Formula  Symmetry  Case  Theory  Result
Mg3STe2  Imm2  -  HSE06  calculated min. direct gap 2.954 eV; hole effective mass (harmonic mean over directions) 0.662 mₑ
La4NiAg2Ga  #166  -  r²SCAN  average volume per atom 26.0 A^3/atom
Pb2LiCuS2F2  #115  under biaxial strain of -3.6% in the (001) plane  HSE06  out-of-plane strain normal to (001) 3.813 %
SnPtO4  P2/m  -  PBEsol  average volume per atom 11.5 A^3/atom